Computed values

crystal  system  functional  remark  result
ZrF$_2$(OH)⁻ formation by gas-phase elimination of atomic F from ZrF$_3$(OH)⁻  -  ωB97M-V//ωB97X-D3(BJ)  not checked against measurements  dissociation energy at 0 K 6.18 eV
net deposition reaction MoO$_2$Cl$_2$ (g) + 10 SiH$_3$Cl (g) -> MoSi$_2$ (s) + 6 SiCl$_2$ (g) + 2 SiO (g) + 15 H$_2$ (g)  -  RPBE//rev-vdW-DF2  this method missed its lab check, putting depositions too far uphill  electronic reaction energy 8.39 eV; reaction free energy with each gas at 1 bar (200 °C) 0.62 eV; reaction free energy with each gas at 1 bar (300 °C) -0.82 eV; reaction free energy with each gas at 1 bar (400 °C) -2.28 eV
diamond-cubic Ge  magnesium interstitial defect  HSE  -  distance from the Mg atom to its nearest neighbour, Ge (charge +2) 2.59 Å; distance from the Mg atom to its nearest neighbour, Ge (charge +1) 2.61 Å
the aqueous cleavage of the Si-H bond of Si(SiH3)3-H (a cluster model of silicon) by HF2⁻  3 further explicit waters, etchant at 1 mol/L, associative path  ωB97M-V/SMD//B3LYP-D4  this method missed its lab check  gas-phase electronic part of the Gibbs energy barrier at 25 °C 3.8 kJ/mol; continuum solvation part of the Gibbs energy barrier at 25 °C 40.1 kJ/mol; zero-point part of the Gibbs energy barrier at 25 °C -5.5 kJ/mol; thermal enthalpy part of the Gibbs energy barrier at 25 °C 5.8 kJ/mol; entropic (-TΔS) part of the Gibbs energy barrier at 25 °C 39.3 kJ/mol